Simulation summary

Compound	Symmetry	Functional	Cell volume per atom [Å³/atom]
Rb2Ra5Pd2Te2	P-3m1	r2SCAN+rVV10	53